Simulation summary

PET-OMat-S (machine-learned potential) predicts that monoclinic Sn₂BaO₃ in C2/c, No. 15 has a bulk modulus of 40 GPa.
PET-MAD-S 1.6 (machine-learned potential) predicts that rhombohedral Ga₄HgP₄Se in R3m, No. 160 has a bulk modulus of 72 GPa.